Computed values

- amorphous Si$_{3}$N$_{4}$ slab terminated by NH$_{2}$ (4.3 nm⁻²) and NH (4.3 nm⁻²), intact adsorbed GaEt3, coverage 0.86 per nm²: r2SCAN on r2SCAN+rVV10 geometries (remark: one small patch, and a learned potential made the glass; the surface is metastable, as it has a lower form) E$_{vac}$(with adsorbate) − E$_{vac}$(without adsorbate) 0.79 eV
- dimerized (100) face of Si$_{0.5}$Ge$_{0.5}$, each dimer carrying OH on its silicon atom and H on its germanium atom, with the OH groups zigzagging from side to side along the row, reacted acetylacetone (enol) (inserted into a surface Ge-Si bond), coverage 0.82 per nm²: r2SCAN on r2SCAN+rVV10 geometries (remark: one random arrangement of the alloy; other products may be lower) E$_{vac}$(with adsorbate) − E$_{vac}$(without adsorbate) -0.01 eV
- α-cristobalite SiO$_{2}$(101) surface with 4.9 single silanol groups per nm², intact adsorbed Al2Me6, coverage 0.61 per nm²: r2SCAN on r2SCAN+rVV10 geometries (remark: partly dissociated, with a bond stretched by over 18%) E$_{vac}$(with adsorbate) − E$_{vac}$(without adsorbate) 0.11 eV
- Si(100)-(2×1), with one H on each dimer atom, adsorbed product of the step Si-H* + Zr(NMe2)4 → Si-Zr(NMe2)3* + HNMe2, coverage 0.85 per nm²: r2SCAN on r2SCAN+rVV10 geometries (remark: the product may have lower forms) E$_{vac}$(with adsorbate) − E$_{vac}$(without adsorbate) -0.98 eV
- hydroxylated α-Al2O3(0001), with 15.3 bridging OH per nm², intact adsorbed SnF4, coverage 0.73 per nm²: r2SCAN on r2SCAN+rVV10 geometries (remark: at best metastable, as a reacted form is lower; a bond of the surface opens) E$_{vac}$(with adsorbate) − E$_{vac}$(without adsorbate) 1.99 eV
- amorphous HfO2 with 6.7 OH per nm², intact adsorbed BuOH, coverage 0.84 per nm²: r2SCAN on r2SCAN+rVV10 geometries (remark: one small patch, and a learned potential made the glass) E$_{vac}$(with adsorbate) − E$_{vac}$(without adsorbate) -0.43 eV